the study of doping limits (r2SCAN, against HSE06's band edges) run on tetragonal AlAsO4 [I-4, tetragonal] finished: p-type doping limit above the valence-band top = 1.58 eV
the study of doping limits (r2SCAN, against HSE06's band edges) run on tetragonal CuCd2InS4 [I-42m, tetragonal] finished: p-type doping limit above the valence-band top = 0.57 eV, n-type doping limit below the conduction-band bottom = -0.06 eV
the study of doping limits (r2SCAN+rVV10, against HSE06's band edges) run on monoclinic In2ThSe3 [P2_1/m, monoclinic] finished: p-type doping limit above the valence-band top = 0.05 eV
the study of doping limits (r2SCAN+rVV10, against HSE06's band edges) run on tetragonal Ga4SnSb2Te [I-4, tetragonal] finished: p-type doping limit above the valence-band top = 0.10 eV, n-type doping limit below the conduction-band bottom = 0.487 eV